Sn3PdBa (100) (#107), 4.9 Å film
functional: HSE06
density of states within about 0.2 eV of the Fermi level: 0.678 states/eV per atom

AuCuNi3Sn2 (Cm)
functional: r2SCAN
density of states within about 0.2 eV of the Fermi level: 0.587 states/eV per atom

Ru2Ni2Cu (I4/mmm), (110) surface, 7.4 Å film
functional: r2SCAN
density of states within about 0.2 eV of the Fermi level: 1.120 states/eV per atom

Al2CuNi2 (11-20) (#156), 5.9 Å film
functional: vdW-DF2
density of states within about 0.2 eV of the Fermi level: 0.558 states/eV per atom

Bi2In3Sr2 (110) (#12), 4.7 Å film
functional: PBEsol
remark: doubtful
density of states within about 0.2 eV of the Fermi level: 0.441 states/eV per atom

Zn2Rh3Zr (10-10) (#164), 7.5 Å film
functional: HSE06
density of states within about 0.2 eV of the Fermi level: 0.310 states/eV per atom

SnIr2Sc3 (101) (#123), 9.0 Å film
functional: r2SCAN
density of states within about 0.2 eV of the Fermi level: 0.506 states/eV per atom

Au6In3Sb2 (P21/c), (001) surface, 4.9 Å film
functional: rev-vdW-DF2
remark: doubtful: the cells may differ in a second way, such as a distortion that only some of them made, so their differences needn't come from the stated change
density of states within about 0.2 eV of the Fermi level: 0.296 states/eV per atom

Sc5RhIn4 (P4/mmm), (110) surface, 8.9 Å film
functional: r2SCAN
remark: doubtful
density of states within about 0.2 eV of the Fermi level: 0.738 states/eV per atom
spin polarisation near the Fermi level: 5.33 %

Sn4SbAs2 (I-42m), (101) surface, 15.7 Å film
functional: LDA
density of states within about 0.2 eV of the Fermi level: 0.398 states/eV per atom

Ti3Cu2Ga (P4/mmm), (110) surface, 7.9 Å film
functional: r2SCAN
density of states within about 0.2 eV of the Fermi level: 1.208 states/eV per atom

Y3NbRu4 (P4/mmm), (110) surface, 9.3 Å film
functional: HISS
density of states within about 0.2 eV of the Fermi level: 0.472 states/eV per atom

Ni5Ge (#65)
functional: WC
density of states within about 0.2 eV of the Fermi level: 1.290 states/eV per atom
spin polarisation near the Fermi level: -20.17 %
largest spin moment on one atom: 0.137 μB

VHfS2Se2 (#8), two-dimensional structure, 2 layers
functional: r2SCAN+D3(BJ)-ATM
density of states within about 0.2 eV of the Fermi level: 0.262 states/eV per atom
spin polarisation near the Fermi level: 66.25 %
largest spin moment on one atom: 1.351 μB

In4Pd5Hf (110) (#123), 9.4 Å film
functional: HSE06
remark: doubtful
density of states within about 0.2 eV of the Fermi level: 0.301 states/eV per atom

Ta5Mo (P-3m1), (10-10) surface, 15.9 Å film
functional: LDA
density of states within about 0.2 eV of the Fermi level: 1.165 states/eV per atom